DFT results

With r2SCAN + T-matrix and Boltzmann transport, we obtain for the point defect Niᵢ in wurtzite zinc monoxide [#186] (defect conc. 1E20/cm3, q = +2, 2 unpaired e⁻, excl. free-carrier scattering) (remark: this method missed its lab check on dopants that give free carriers; the defect's scattering is probably a little low; leaves out scattering by the defect's spin or reorientation) a κ_lat perpendicular to c at 300 K of 28.0 W/mK and a lattice thermal conductivity along the c axis at 300 K of 30.7 W/mK.

Calculations on the elementary step H₂O* → OH* + H* on Mo(321) precovered with 2.4 cyclopentadienyl groups per nm² (1.67 nm² surface supercell) with harmonic transition-state theory on r2SCAN+rVV10//rev-vdW-DF2 (remark: the same calculation in rev-vdW-DF2 missed its lab check on clean surfaces' barriers; the layer has a lower arrangement that the search missed; any barrier to entering the layer is left out) yield a log₁₀ of the reaction probability per gas-surface collision at 300 °C, without blocking by the layer of 0.0.

Calculations on the band of the Si-C stretch of C bonded to two C and Si (mixed with the C-C stretch of CH bonded to two C; bend of CH bonded to two C; one mode per cell) at the reacting site after the step O-H* + SiPh(OMe)3 → O-SiPh(OMe)2* + MeOH on amorphous SiO2 with 4.1 OH per nm² (1.5 nm² cell) with r2SCAN+rVV10 (remark: not checked against measurements; one small patch, and a learned potential made the glass; the product may have lower forms) yield an out-of-plane IR intensity per cell of 14 km/mol.

With ωB97X-D3(BJ), we obtain for RuF₅ + SiF₂ → Ru(SiF₃)F₄ (insertion, gas phase) (remark: a species has a lower, rearranged form) a r_Ru–F (broken bond, product geometry) of 3.23 Å, a Ru-F Mayer BO (cleaved bond, product) of 0.00, an interatomic distance R(Ru-Si) of the newly created bond in the product of 2.39 Å, a Mayer bond order of the new Ru-Si bond in the product of 0.87, an interatomic distance R(Si-F) of the newly created bond in the product of 1.56 Å and a Mayer bond order of the new Si-F bond in the product of 1.25.

Calculations on an additional magnesium atom in the amorphous Na₂Si₂O₅ matrix (q = +2, ensemble mean over amorphous models, lowest-energy site in each) with r2SCAN meta-GGA (remark: a learned potential made the glass) yield a net Bader charge of Mg of 1.75 e and a spin moment of the whole cell (N↑ − N↓) of 0.0 μB.

Calculations on the band of the skeletal bend at Si bonded to three C and three W (mixed with the W-C stretch of CH3 bonded to Si and W; symmetric W-Si stretch of Si bonded to three C and three W; one mode per cell) at the reacting site after the step SiMe3(NMe2) → SiMe3* + NMe2* on clean W(110) (1.1 nm² supercell) with r2SCAN+rVV10 (remark: the product may have lower forms) yield a share of the assigned vibration in the band of 31 %.

With PBEsol ΔSCF on r2SCAN+rVV10 geometries, we obtain for a surface Si atom (bonded to Si and 2 Ge, and to C of the adsorbate; 0.5 Å below the adsorbate-free surface's top heavy atom) beside reacted Pt(MeCp)Me3 (split into C8H13Pt (on Ge and Si) and CH3 (on Si)) on clean Si₀.₅Ge₀.₅(100)-p(2×2) with buckled dimers (coverage 0.82 × 10¹⁴ cm⁻²) (remark: its lab check passed, but had no case like this; one random arrangement of the alloy; other products may be lower) a Si 2p3/2 BE (vs. E_vac of the adsorbate-free surface, one-point calibration to experiment) of 104.30 eV and a silicon 2p3/2 core-electron binding energy shift (ΔCEBE) from the same level in the substrate of 0.01 eV.

Calculations on one Xe atom in amorphous GeSe2 (at one cell's lowest site, centred 3.31 Å from the nearest atom of the undisturbed glass, closest contact Xe to Se 3.61 Å, at rest) with r2SCAN+rVV10 (remark: a learned potential made the glass) yield a net Bader charge of the xenon atom of 0.00 e, a displacement of the most displaced atom of the amorphous host of 0.35 Å and a glass-network distortion energy ΔE_dist of 0.12 eV.

With r2SCAN+rVV10, we obtain for an isolated Zr adatom on the bare TaC(100) surface (remark: this method missed its lab check on barriers) a ΔE_hop, easy direction of 0.190 eV.

Calculations on the Pd_Si defect in the topmost plane of the Si-terminated (011) surface of IrSi (indexed with b < a < c) with BEEF-vdW on rescaled rev-vdW-DF2 geometries (remark: the same calculation in rev-vdW-DF2 missed its lab check on pure metals) yield a reaction energy ΔE for host + Pd(s) → Pd-substituted host + Si(s) of 1.65 eV.

With r2SCAN meta-GGA, we obtain for brittle cleavage parallel to the (110) crystallographic plane of gallium mononitride [#216] (both surfaces Ga–N terminated, initial interplanar distance 1.59 Å at the cleavage plane) a tensile stress across the cleavage plane when rigidly opened by 0.15 Å of 23.0 GPa, a tensile stress across the cleavage plane when rigidly opened by 0.3 Å of 34.6 GPa, a tensile stress across the cleavage plane when rigidly opened by 0.45 Å of 38.5 GPa, a tensile stress across the cleavage plane when rigidly opened by 0.52 Å of 38.8 GPa, a tensile stress across the cleavage plane when rigidly opened by 0.6 Å of 38.3 GPa and a tensile stress across the cleavage plane when rigidly opened by 0.8 Å of 34.2 GPa.

With DFT (PBEsol), we obtain for the solute In on the (111) surface of Ir [Fm-3m] (unreconstructed, with the B step (close-packed, with a triangular microfacet), on the vicinal (332) surface with terraces 12.5 Å wide, one In per 8.1 Å of step, with In as an adatom on the terrace, in an hcp hollow) a Δz above the unrelaxed top layer of the terrace of 2.20 Å and a closest In-Ir contact of 2.77 Å.

Calculations on the recoil ejection of SiBr from the surface of dimerized Si(100) (2×1) carrying 3.4 Br atoms/nm² on former H sites of an adlayer of one H per dimer atom (SiBr with 3 Si-Si bonds to the surface given 19.03 eV of translational energy straight out along the normal, its Si starting 2.07 Å under the highest atom, single run in a 1.18 nm² cell at 0 K) with r2SCAN molecular dynamics yield a Δz of SiBr at 72.38 fs of 3.53 Å, a Δz of SiBr at 84.34 fs of 4.02 Å, a Δz of SiBr at 96.88 fs of 4.51 Å, a Δz of SiBr at 109.93 fs of 5.01 Å and a Δz of SiBr at 123.13 fs of 5.51 Å.

Calculations on substitutional Ti on the Ni site in amorphous Ni₅₀Ta₅₀ (mean of the per-site values) with PBEsol on r2SCAN geometries (remark: not checked against measurements; a learned potential made the glass; only 2 sites gave a value) yield a substitutional defect formation energy (bulk Ti and bulk Ni reservoirs) of 0.54 eV.

Calculations on the gas-phase reaction CH2CCHNH2 → CH2CCH + NH2 with PBE0-D3(BJ) (remark: not checked against measurements) yield a reaction enthalpy at 298 K of 326.4 kJ/mol and a ΔS_rxn (298 K, 1 bar) of 157 J/(mol K).

With r2SCAN meta-GGA, we obtain for an O atom (bonded to 4 Zn; to 3 Zn without the defect; 2.83 Å from the defect) at two interstitial H from a split H2 (charge 0; as one H on metal and a hydroxyl; the metals nearest to either H are Zn at 1.6 Å, Zn at 2.3 Å, Zn at 2.4 Å, Zn at 2.4 Å and Zn at 2.6 Å) in amorphous In-Zn oxide (In:Zn = 1:3) (remark: such values missed their lab check; a learned potential made the glass) a ¹⁷O quadrupolar coupling constant C_Q of 2.97 MHz and an electric field gradient asymmetry parameter of 0.79.